DFT results

* AsH3 on clean Co(0001), coverage 1.19 per nm², intact: vdW-DF2 (remark: at best metastable, as a reacted form is lower in r2SCAN+rVV10) shortest As(adsorbate)-Co(surface) bond length 2.46 Å
* AsH3 adsorbed on bare CoSi2(111), ending in a Si-Co-Si trilayer, coverage 0.91 per nm², intact: r2SCAN+rVV10 shortest As(adsorbate)-Co(surface) bond length 2.29 Å, largest change in d(As–H) from the free to the adsorbed molecule -0.006 Å